DFT results

Within r²SCAN, the (110) CaCuGe2 surface (Cmcm, orthorhombic) is found to have a work function of 3.15 eV.